Computed values

Task: estimate the scalar-relativistic r2SCAN result for the Sb–Ba pair (neutral atoms, isolated) (lowest-lying state found, unrestricted orbitals).
Answer: net number of unpaired electrons at 2.6 Å 1

Task: estimate the RPBE ΔSCF on r2SCAN+rVV10 geometries result for a surface Si atom (bonded to 3 Co and 2 Si, and to O of the adsorbate; level with the adsorbate-free surface's top heavy atom) beside reacted SOCl2 (split into OS (on Co and Si) and 2 × Cl (on Co and Si)) on adsorbate-free CoSi2(111) cut to expose an intact Si-Co-Si sandwich layer (adsorbed at an areal density of 0.91/nm²) (remark: its lab check passed, but had no case like this; other products may be lower).
Answer: Si 2p3/2 core-electron binding energy (CEBE) from E_F on a scale anchored to one measured line 99.83 eV and Si 2p3/2 CLS relative to the substrate component 0.34 eV

Task: estimate the r2SCAN result for a Ga vacancy near the interface of Al2O3 on GaN(0001) (1.6 Å into the GaN from interface 2 (N-face (000-1) GaN against Al2O3), site bonded to 4 N) (remark: one site in one model; a metastable level in HSE06; the same calculation in HSE06 missed its lab check).
Answer: (0/-1) charge transition level above the VBM of GaN 0.89 eV

Q: What does PBEsol at r2SCAN's lattice give for interstitial F in 4H-SiC in P63mc (4H polytype, charge +1, Cs symmetry)?
A: The F–C bond length at the defect is 1.484 angstrom.

Task: estimate the r2SCAN+rVV10 result for a surface W atom (bonded to 10 W, and to S of the adsorbate; level with the adsorbate-free surface's top heavy atom; one of 3 alike) beside reacted H2S (split into S (on W) and 2 × H (on W)) on bare W(110) surface (adsorbed at an areal density of 0.88/nm²) (remark: other products may be lower).
Answer: min. W-W bond distance 2.69 angstrom, longest W-W bond distance 3.30 angstrom and W–S bond length to the adsorbate 2.40 angstrom

Task: estimate the ωB97X-D3(BJ) result for gaseous ZrCpCl2⁻ (triplet, anion of: dichloro(cyclopentadienyl)zirconium) (remark: a ground state's spin is unsure).
Answer: minimum Zr–C distance between central atom and ligand 2.413 angstrom, max. central atom-ligand distance d(Zr-C) 2.499 angstrom, minimum Zr–Cl distance between central atom and ligand 2.484 angstrom, max. central atom-ligand distance d(Zr-Cl) 2.496 angstrom, angle between two Zr–Cl bonds 108 deg and smallest angle at Zr between Cl and a Cp ring centroid 122 deg

Task: estimate the HSE06+rVV10 on r2SCAN+rVV10 geometries result for one platinum atom on free-standing monolayer 1H-WSe2 with one tungsten vacancy (adsorbed state reached from the upper face, periodic substrate layer of 80 atoms).
Answer: E_HOMO − E_vac (atom side) -5.22 eV and lowest unoccupied eigenvalue aligned to the electrostatic vacuum potential on the atom's side -4.21 eV

Task: estimate the B3LYP-D4/C-PCM result for the intermediate in the aqueous cleavage of the Si-O bond of Si(CH3)-O at a corner of the cage Si4O6, whose other corners bear H (a cluster model of a low-k organosilicate) by H3PO4 (3 further explicit waters, etchant at 1 mol/L, associative path; at this point: adduct).
Answer: Si–O distance to the leaving group 1.709 angstrom

Task: estimate the PBEsol result for rocksalt MgO with 6 Mg replaced by Be in a supercell of 16 formula units (one special quasirandom structure, stress-free, space group P1, pseudo-cubic axes ordered a ≤ b ≤ c) (remark: not checked against measurements; the rock-salt cell is probably only metastable; the rock-salt cell is far from its ideal form).
Answer: cell parameter a 3.985 angstrom, b-axis lattice constant 4.312 angstrom, c lattice parameter 4.431 angstrom, volume per f.u. 19.03 Å³ and largest absolute difference between a cell angle and 90° 0.9 deg

Task: estimate the B3LYP-D4/C-PCM with 12 explicit outer waters result for the aqueous [Zn(C6H4O2)(OH)(H2O)]⁻ ion (tetrahedral, singlet, ligand bound by 2 phenolic O; ligand, in any protonation state: catecholate).
Answer: mean bond length from Zn to the ligand's phenolic O 1.998 Å, Zn–O(H) bond length (avg.) 1.924 angstrom, average Zn–O distance to the coordinated water molecules 2.050 angstrom, count of donated hydrogen bonds to outer-sphere water 3 and number of solute–outer water hydrogen bonds with the solute as acceptor 7

Task: estimate the optB88-vdW//r2SCAN+rVV10 result for the reaction [C2H5O]* + MoO2Cl2 → Cl* + [C2H5O]MoO2Cl at a full inhibitor layer of ethanol (bound by EtOH + OH* → C2H5O* + H2O; 4.5 per nm²) on m-ZrO2(-111) hydroxylated with 4.5 bridging OH nm⁻² (surface cell area 1.33 nm²) (remark: not checked against measurements; other bonds change too).
Answer: overall reaction energy, separated reactants to separated products 0.11 eV

Q: What does LAK + Boltzmann transport with a constant mean free path give for low-temperature Ni3Sn2 (r2SCAN-optimized geometry with lattice parameters b < a < c) (remark: the same calculation in r2SCAN missed its lab check)?
A: The initial slope dρ_H/dB of the ordinary Hall resistivity for B ∥ a at 295 K (negative if electron-like) is 1.11 ×10⁻¹⁰ m³/C, the 295 K ordinary Hall coeff. (low field, B along b, − for electrons, + for holes) is 2.65 ×10⁻¹⁰ m³/C, the ordinary part of the weak-field Hall coefficient at 295 K for H//c (R_H < 0 if electron-like) is -0.270 ×10⁻¹⁰ m³/C and the ordinary R_H at 295 K (low-field limit, directional average, negative if electron-like) is 1.16 ×10⁻¹⁰ m³/C.

Q: What does HSE06 give for Ta on the Al site (Ta_Al) in wurtzite aluminum nitride in P63mc, No. 186 (ground-state structure at each charge state q) (remark: not checked against measurements)?
A: The Fermi level above E_V at which the stable charge state changes between +1 and 0, for a hydrostatic volume change of -1.5% is 4.037 eV, the Fermi level above E_V at which the stable charge state changes between +1 and 0, for a hydrostatic volume change of +1.5% is 4.007 eV, the ε(+1/0) − E_VBM at -2% biaxial (001) strain is 4.266 eV, the ε(+1/0) − E_VBM at +2% biaxial (001) strain is 3.793 eV, the (+1/0) charge transition level above the VBM at -1% strain under uniaxial stress along [100], most favorable defect orientation is 4.084 eV and the (+1/0) charge transition level above the VBM at +1% strain under uniaxial stress along [100], most favorable defect orientation is 3.996 eV.

Q: What does ωB97M-V//ωB97X-D3(BJ) give for the gas-phase dissociation GaH(OMe)2⁻ → Ga(OMe)2⁻ + H (remark: not checked against measurements)?
A: The dissociation energy (T = 0 K) is 1.50 eV.

Task: estimate the r2SCAN+rVV10 result for the reaction Si-CH3 + CH3OH → Si-OCH3 + CH4 of one molecule with one Si-CH3 bond in a-SiCN:H with 39 at.% H (modeled as Si36N22C28H54) (arithmetic mean across 3 typical bonds) (remark: this method missed its lab check on reaction energies; the glass is a bond-switching model).
Answer: ΔE_rxn (vs. free molecule + empty glass, by-product removed to the gas phase, negative = favourable) -1.35 eV

Task: estimate the ωB97X-D3(BJ) result for the transition state of the gas-phase silylation WH2Cp2 + SiH4 → WH2(SiH3)Cp + CpH (singlet path, step 2 of 2).
Answer: H-C internuclear distance for the bond formed in going from reactants to products 1.65 angstrom and bond order (Mayer) of the H–C bond formed on going from reactants to products 0.26

Q: What does RPBE//rev-vdW-DF2 give for C2H5(a) → CH3CH(a) + H(a) on IrAl(110)-Al/Ir (remark: not checked against measurements)?
A: The energy of reaction with all species adsorbed separately is 0.00 eV.

Q: What does ωB97M-V/C-PCM//B3LYP-D4 give for the SiH2(SiH3)–Br + HF reaction in water (Si–Br cleavage, cluster model of Si following a halogen etch) (3 added explicit waters, c(etchant) = 1 mol/L, along the associative path) (remark: this method missed its lab check)?
A: The Gibbs free energy of association of the separated reactants into the reactant complex at 25 °C is 29.2 kJ mol⁻¹, the ΔG of the adduct intermediate with respect to the separate reactants at 25 °C is 6.1 kJ mol⁻¹ and the Gibbs free energy change from the separated reactants to the product complex at 25 °C is -13.5 kJ mol⁻¹.

Q: What does HSE06 give for wurtzite ZnO with Mg on 25% of the cation sites, with the dopants filling adjacent basal planes in turn (stress-free, Zn36Mg12O48 cell) (remark: the same calculation in r2SCAN+rVV10 missed its lab check)?
A: The ε∞ (E ⊥ c) is 3.46 and the electronic contribution-only relative permittivity ε_∞,33, 3 ∥ c is 3.45.

Q: What does r2SCAN+rVV10 give for a free-standing (100) slab of nonpolar orthorhombic (Pbcn) HfO2 with 6 cation layers (both surfaces with 1 × (2 F in place of one O) per 30 Å² cell each, indexed to a 4.9 Å × 5.7 Å × 5.2 Å cell) (remark: the same calculation in HSE06 missed its lab check; the k-mesh can miss a band edge)?
A: The bulk-referenced ionization potential (average of the two surfaces) is 8.86 eV.

Task: estimate the harmonic transition-state theory on optB88-vdW//rev-vdW-DF2 result for the reaction cyclo[CH(SiCl3)CHCHCHCH]* → cyclo[CH(SiCl2)CHCHCHCH]* + Cl* on Si-terminated NiSi2(111) (remark: the same calculation in rev-vdW-DF2 missed its lab check on barriers).
Answer: log10 k_fwd (s⁻¹) at 200 °C -1.7, log10 k_fwd (s⁻¹) at 300 °C 0.8, log10 k_fwd (s⁻¹) at 400 °C 2.6, log10 of the reverse rate coefficient in s⁻¹ per surface site at 300 °C, for unit coverages of the reacting species -5.5 and log10 of the reaction probability per gas-surface collision at 300 °C -5.0

Task: estimate the r2SCAN result for an O atom (bonded to 1 In and 3 Zn; to 2 In and 2 Zn without the defect; 3.17 Å from the defect) at an O vacancy holding one H (charge -1; as H on metal; the missing O was bonded to 1 In and 3 Zn; nearest metals Zn at 2.0 Å, Zn at 2.1 Å, Zn at 2.4 Å, In at 2.5 Å and Zn at 3.1 Å) in amorphous In-Zn mixed oxide with a molar In-to-Zn ratio of 1:3 (remark: not checked against measurements; a learned potential made the glass; it may ionize in a larger cell; metals trap two of the electrons, and in HSE06 such forms are almost never as stable as charge +1; includes a lasting rearrangement of the glass; without the cell's charged background, about 0.2 eV higher per unit of positive charge; with the core hole its sign may differ).
Answer: ΔE_B(O 1s, initial state) with respect to the pristine-film O average -0.45 eV and initial-state chemical shift of the O 1s XPS binding energy from the same atom's defect-free value -0.32 eV

Q: What does RPBE//rev-vdW-DF2 give for the Al(C2H5)3Cl* + Rh(CO)2* → Al(C2H5)2Cl* + Rh(C2H5)(CO)2* step on the (110) surface of RhAl with mixed Al/Rh termination (remark: this method puts whole depositions too far uphill)?
A: The energy of reaction with all species adsorbed separately is -0.39 eV.

Task: estimate the CCSD(T)//ωB97X-D3(BJ) result for the formation of the HfOBr⁺/Br⁻ ion pair in electron collisions with free HfOBr2 molecules (remark: not checked against measurements).
Answer: reaction threshold energy from thermochemistry at 0 K 8.63 eV

Q: What does HSE06 give for the Ti interstitial (Ti_i) in LiNbO3-type lithium tantalate (remark: a lower state may be missing; the guest may have taken a host atom's site; less sure for a partly filled d or f shell; a charge may not be stable; the host's gap is unsure; this method missed its lab check)?
A: The (2+/3+) charge transition level above the VBM is 4.78 eV, the (2+/3+) charge transition level below the CBM is 0.71 eV, the (1+/2+) charge transition level above the VBM is 4.94 eV and the (1+/2+) charge transition level below the CBM is 0.55 eV.

Task: estimate the r2SCAN+rVV10 result for the removal of one surface atom as YCl3(g) on OH-covered bixbyite-type Y2O3(111) with 3.1 nm⁻² bridge-bonded OH, after one-for-one Cl-for-OH exchange of 3.1 OH nm⁻² (1.94 nm² supercell) (remark: not checked against measurements; an upper bound).
Answer: ΔE_rem (minimum over sites found, any ligands supplied by the surface) 8.80 eV

Task: estimate the r2SCAN result for amorphous In-Zn oxide (In:Zn = 1:5) (remark: a learned potential made the glass; not checked against measurements).
Answer: mean electron effective mass, m_e* 0.193 m_e

Q: What does rev-vdW-DF2//r2SCAN+rVV10 give for the reaction MoCl5 → MoCl5* (between the inhibitors) at a full inhibitor layer of 1-hexyne (bound by BuCCH → C6H9* + ½ H2; 5.6 per nm²) on clean TiN(100) surface (surface cell area 1.78 nm²) (remark: not checked against measurements; the adsorbed precursor is ionized, so this holds only at about one per cell; the inhibitors move aside, over an unknown barrier; the top may be a constrained point on the way into the layer)?
A: The reaction barrier from the adsorbed state is 1.19 eV.

Q: What does TASK on r2SCAN+rVV10 geometries give for an orthorhombic (Pca2_1) ZrO2(001) ferroelectric capacitor with Ag(111) electrodes at zero bias (8-cation-layer monodomain film, abrupt interfaces, face-centered cubic silver strained to match, cubic fluorite as the polarization reference) (remark: the same calculation in HSE06 missed its lab check; the electrode is strained by up to 5.3%)?
A: The conduction-band offset from the electrode Fermi level (P away from the interface) is 2.23 eV, the electron injection barrier at the electrode to which the polarization points is 2.16 eV, the hole Schottky barrier height with polarization pointing away from the interface is 2.96 eV and the hole Schottky barrier height with polarization pointing toward the interface is 3.02 eV.

Q: What does r2SCAN+rVV10 give for the reaction GeH4(g) + H* → GeH3* + H2(g) (exchange with a surface group; the molecule's Ge atom gives one of its own H atoms to the leaving group, and takes the surface's) at a surface Ge atom on (2×1) phase of H-covered Ge(001) (2.56 nm² supercell) (remark: not checked against measurements)?
A: The binding energy before reaction (negative if bound) is -0.21 eV, the reaction energy ΔE, separated reactants → separated products is -0.43 eV, the energy of the adsorbed products relative to the separated reactants, before desorption is -0.48 eV and the desorption energy of the gas-phase product is 0.05 eV.

Task: estimate the r2SCAN + harmonic transition-state theory result for DB_Si (Ge2Si back-bond configuration) near the Si0.75Ge0.25(001)/SiO2/HfO2 interface (Si0.75Ge0.25 at the in-plane lattice constant of Si) (0.6 Å into the Si0.75Ge0.25 from interface 4, the lower (001) face of Si0.75Ge0.25 against SiO2, total charge -1, reaction: Si-H + H in a bond of the channel → bare Si + H2) (remark: one path at one site in one model; the bonds that change differ from those named; only H's modes are counted, with one too many at the saddle; no tunnelling; the same calculation in HSE06 missed its lab check).
Answer: deuterium kinetic isotope effect (k_H/k_D) on the forward rate constant at 125 °C 1.7, deuterium kinetic isotope effect (k_H/k_D) on the forward rate constant at 400 °C 1.3, ratio of reverse rate constants for H and D, k_r(H)/k_r(D), at 125 °C 1.6 and ratio of reverse rate constants for H and D, k_r(H)/k_r(D), at 400 °C 1.5

Task: estimate the DLPNO-CCSD(T)/CBS//B3LYP-D4 plus ωB97M-V/SMD solvation with no outer waters result for the formation of [SiO2F(OH)]²⁻ from [SiO2(OH)2]²⁻ and HF in aqueous solution with release of H2O (remark: not checked against measurements, and ωB97M-V/SMD's mean absolute error on binding constants is 8.1 log units).
Answer: log10(K_eq) at T = 25 °C 10.2